Simulation summary

At the r2SCAN+U level, GaTi3O6 [P63/mcm] shows a magnetic moment per atom of 0.0 μ_B/atom.